Computed values

When PtPdSe4 (No. 14) (under biaxial strain of +4.5% in the (001) plane, other dimensions fixed) is calculated with r2SCAN+rVV10, the ⟨d_NN⟩ is 2.462 Å, the minimum first-shell distance around Pd is 2.501 Å and the maximum first-shell Pd–neighbour separation r_max is 2.511 Å.
When Hf4SnPbAs6 (I-42m) (on the lattice of Hf4PbGeAs6) is calculated with PBEsol, the ⟨d_NN⟩ is 2.722 Å and the average of the 8 shortest interatomic distances from the Sn site is 2.809 Å.